DFT results

crystal, space group, system, method, result
ordered Ga0.5Al0.5P, R3m, "biaxially strained by +1.5% in the (0001) plane, cell otherwise fixed", DFT-PBEsol, "energy relative to the unstrained cell 5.816 meV/atom; mean in-plane stress, positive in tension 2.994 GPa"
HgCdZn2S3Se, Amm2, (100) plane strained biaxially by +0.75%, DFT-PBEsol, "energy relative to the unstrained cell 0.879 meV/atom; mean in-plane stress, positive in tension 0.826 GPa"
HfZrS3Se, Pm, +2% uniaxial strain along [001], PET-OMat-S+D3(BJ) (machine-learned potential), "energy relative to the unstrained cell 3.390 meV/atom; uniaxial stress, positive in tension 2.389 GPa"
TlNa2KBrCl3, Pm, (001) plane strained biaxially by -1.5%, DFT-r2SCAN, "energy relative to the unstrained cell 1.204 meV/atom; mean in-plane stress, positive in tension -0.467 GPa"